Computed values

tetragonal SiSn (I-4m2, no. 119), Ge<sub>Sn</sub> (next to 4 Sn), 20% Ge | DFT-LDA | average DOS within approximately ±0.4 eV of the Fermi level 0.051 states/eV per atom
NaLuRhSb (Imm2) | PBEsol+DMFT | largest screened d-shell local moment in the paramagnetic phase 0.000 μB | largest instantaneous d-electron local moment 1.130 μB
RuCuAl4 (I4/mmm) | DFT (r2SCAN) | unit-cell edge length a 6.032 Å | c 5.409 Å
PdAg3, (100) film, about 12 Å thick ({0001} on the underlying hexagonal axes), with Au for the outermost Ag | MS1 | vacuum work function 5.1 eV